compound	space group	method	formation energy per atom [eV/atom]
trigonal Hf₂Zr₃N₄	P3̄m1	GGA-PBEsol	-1.8